First-principles data

With r²SCAN, we obtain for Mg$_{2}$WN$_{3}$ (C2/c) a formation enthalpy of -0.94 eV per atom.
Calculations on Li$_{2}$ZnS$_{2}$ (P3m1) with r2SCAN+rVV10 yield a formation enthalpy of -1.26 eV per atom.
Calculations on Ir3Au (R-3m) with r²SCAN yield a formation enthalpy of 0.17 eV per atom.
With r²SCAN, we obtain for Sr$_{2}$Ru$_{3}$Ga (R-3m) a formation enthalpy of 0.05 eV per atom.
Calculations on Ag$_{8}$In (I4/mmm) with r²SCAN yield a formation enthalpy of -0.02 eV per atom.
With r²SCAN, we obtain for sulvanite-type Cu$_{3}$VSe$_{4}$ a formation enthalpy of -0.58 eV per atom.
With r²SCAN, we obtain for Cs$_{5}$Bi$_{2}$ (Ibam) a formation enthalpy of -0.47 eV per atom.
Calculations on KTiPSe$_{5}$ (C2/m) with r²SCAN yield a formation enthalpy of -0.91 eV per atom.